[In(H2O)6]^3+ + C4H4O6^2- = [In(C4H4O6)(H2O)4]^+ + 2 H2O (aqueous), ligand, in any protonation state: L-tartrate / PBE0-D3(BJ)/SMD//B3LYP-D4 with 12 explicit outer waters (remark: the same calculation in ωB97M-V/SMD missed its lab check; the method's mean absolute error on like measurements is 2.2 log units) / log10 K_assoc at T = 25 °C 5.2
aqueous ligand exchange [Zn(H2O)6]²⁺ + Br⁻ → [ZnBr(H2O)5]⁺ + H2O / r2SCAN-D4/SMD//B3LYP-D4 with no outer waters (remark: the same calculation in ωB97M-V/SMD missed its lab check; the method's mean absolute error on like measurements is 8.8 log units) / log10 K_assoc at T = 25 °C 6.2
reaction [In(H2O)6]³⁺ + NH2OH ⇌ [In(NH2OH)(H2O)5]³⁺ + H2O in aqueous solution, ligand, in any protonation state: hydroxylamine / DLPNO-CCSD(T)/CBS//B3LYP-D4 plus ωB97M-V/SMD solvation with no outer waters (remark: the same calculation in ωB97M-V/SMD missed its lab check; the method's mean absolute error on like measurements is 9.5 log units) / log10 K_assoc at T = 25 °C 3.7
ligand substitution [Ru(H2O)6]²⁺ + C2H8N2 ⇄ [Ru(C2H8N2)(H2O)4]²⁺ + 2 H2O in aqueous medium, ligand, in any protonation state: ethylenediamine / r2SCAN-D4/SMD//B3LYP-D4 with 12 explicit outer waters (remark: the same calculation in ωB97M-V/SMD missed its lab check; the method's mean absolute error on like measurements is 1.9 log units; a structure keeps a stray imaginary mode) / log10 K_assoc at T = 25 °C 19.6